When the reaction SiCl4* → SiCl3* + Cl* on Si-terminated IrSi(011) (axes b < a < c) precovered with 3.8 PF3 per nm² (1.57 nm² cell) is calculated with rev-vdW-DF2, the breaking Cl-Si bond distance at the TS is 2.35 angstrom, the imaginary frequency of the transition state (magnitude, rigid slab) is 147 cm-1, the net Bader charge of the adsorbate at the transition state is -0.27 e and the zero-point energy correction to the forward activation energy is -0.02 eV.
When the reaction SiHCl3* → SiHCl2* + Cl* on Si-terminated MnP-type RhSi(011) (axes b < a < c) precovered with 10.1 F per nm² (1.58 nm² cell) is calculated with rev-vdW-DF2 (remark: the layer has a lower arrangement that the search missed; the surface itself rearranges; counts from the reactant's rearranged layer; the top may be too high, as its layer is in a higher form than the reactant's; may include a further rebuilding of the surface), the breaking Cl-Si bond distance at the TS is 2.52 angstrom, the imaginary frequency of the transition state (magnitude, rigid slab) is 154 cm-1, the net Bader charge of the adsorbate at the transition state is -0.18 e and the zero-point energy correction to the forward activation energy is -0.03 eV.